Simulation summary

Q: What does r2SCAN give for the (S<sub>Ge</sub>–C<sub>Ge</sub>) defect complex in diamond-cubic Ge (Fd-3m) (0 charge state, lattice parameters fixed at experimental values) (remark: such values missed their lab check; one k-point can split like atoms by about 0.3 eV)?
A: The initial-state Ge 2p core-level shift (CLS) in binding energy vs. pristine bulk, mean over 3 atoms 2.7 Å from the defect centre is -0.07 eV, the initial-state Ge 2p core-level shift (CLS) in binding energy vs. pristine bulk, mean over 3 atoms 3.3 Å from the defect centre is 0.67 eV, the initial-state Ge 2p core-level shift (CLS) in binding energy vs. pristine bulk, mean over 2 atoms 4.0 Å from the defect centre is 0.02 eV, the initial-state Ge 2p core-level shift (CLS) in binding energy vs. pristine bulk, mean over 3 atoms 4.9 Å from the defect centre is -0.25 eV, the initial-state Ge 2p core-level shift (CLS) in binding energy vs. pristine bulk, mean over 3 atoms 5.3 Å from the defect centre is 0.06 eV and the initial-state Ge 2p core-level shift (CLS) in binding energy vs. pristine bulk, mean over 2 atoms 5.6 Å from the defect centre is -0.14 eV.